DFT results

NiPbH6 (R-3m) / PBEsol+DMFT / calculated band gap Eg 2.0 eV
BaScAlO4 (Imma, No. 74) / SevenNet-0 (machine-learned potential) / volume per atom 14 Å³ per atom
BaSr2Hg4 (Immm, No. 71) / r2SCAN / maximum first-shell Ba–neighbour separation r_max 3.843 angstrom
MgAg2SnTe3Se (Cm, No. 8), Cm configuration, 50% heteroatomic pairs / PET-OMat-S (machine-learned potential) / volume per atom 33 Å³ per atom